* NaNi17CuIn36Sn5 (space group No. 1): DFT (r2SCAN) ρ_calc 8.25 g/cc, formation energy with respect to competing phases 26 meV atom⁻¹, crystal binding energy relative to isolated atoms 3.27 eV atom⁻¹, DOS at the Fermi level 0.20 per eV per atom
* Cu2AuZn2 (space group I4/mmm): DFT (r2SCAN) ΔEf -0.1 eV atom⁻¹